First-principles data

| Formula | Symmetry | Functional | Result |
|---|---|---|---|
| trigonal K₃ClBr₂ | P3̄m1, #164 | r2SCAN meta-GGA | average volume per atom 34.4 A^3/atom |
| triclinic Zr₂S₄Br₃Cl | P1, #1 | HSE06+D3(BJ) | calculated band gap Eg 2.26 eV |
| rhombohedral barium lanthanum tantalum oxide Ba₂LaTaO₆ | R3̄, #148 | GGA-PBEsol | average volume per atom 15.9 A^3/atom |
| tetragonal Ti-Cu-Ag compound Ti₄CuAg | P4/mmm, #123 | r2SCAN meta-GGA | min. optical phonon freq. at Γ (imag. as negative) 93.70 cm-1 |